First-principles data

bare monoclinic ZrO2(-111), surface Zr atom (bonded to 5 O, and to F of the adsorbate; 1.0 Å below the adsorbate-free surface's top heavy atom) beside reacted NF3 (split into NO (with O from the slab, with no bond to the surface) and 3 × F (on Zr)), coverage 0.75 per nm² | r2SCAN on r2SCAN+rVV10 geometries (remark: other products may be lower) | Bader charge of Zr (ground state): 2.66 e | Bader charge of Zr (with the core hole, counting its charge): 2.71 e